Computed values

At the DFT-r2SCAN level, SnPdSrGe$_{2}$ in I4mm shows a theoretical E$_{g}$ of 0.00 eV.

At the DFT-r2SCAN level, OsReThP$_{2}$ in I-4m2 shows a theoretical E$_{g}$ of 0.00 eV.

At the DFT-HSE06 level, lutetium oxychloride in P4/nmm shows a theoretical E$_{g}$ of 6.54 eV.

According to DFT-HSE06, CdZn4Te5 in R3m has a theoretical E$_{g}$ of 1.85 eV.

According to DFT-r2SCAN, AgMgAcP$_{2}$ in P3m1 has a theoretical E$_{g}$ of 1.08 eV.

As measured, Pd2LaAs2 (I4/mmm) has a band gap of 0 eV (ThCr2Si2 type, collapsed tetragonal, a metal, no gap). According to DFT-r2SCAN, Pd$_{2}$LaAs$_{2}$ in I4/mmm has a theoretical E$_{g}$ of 0.00 eV.

According to DFT-PBE, CoNiO$_{2}$ in R-3m has a theoretical E$_{g}$ of 0.00 eV.

At the GW (G₀W₀@r²SCAN) level, PdNaK in Pnma (start: r²SCAN) shows a theoretical E$_{g}$ of 0.70 eV.